Simulation summary

the relaxation of a second structure type (r2SCAN) gives rock-salt RbF a theoretical Kohn–Sham gap change on transformation to the zincblende phase of -1.02 eV and a relative change in volume on going to the zincblende phase of 33.9 %. the relaxation of a second structure type (r2SCAN+rVV10) gives beta-PdH a theoretical Kohn–Sham gap change on transformation to the zincblende phase of 0.00 eV and a relative change in volume on going to the zincblende phase of 7.8 %.